DFT results

## Cs₃GaF₆ (R3̄, no. 148), O at the F position, 1 in every 24 substituted
HSE06 results
length of lattice vector a: 6.798 Å
c-axis lattice parameter: 16.12 Å
average distance from the dopant atom to the nearest neighboring atom: 1.941 Å
relative change in volume per atom: 0.381 %

## Fr₂NiCl₆ (Fm3̄m, no. 225), neutral Cu interstitial defect, 36 atoms per supercell
r2SCAN results
remark: doubtful
displacement d_max of the most displaced host atom: 0.579 Å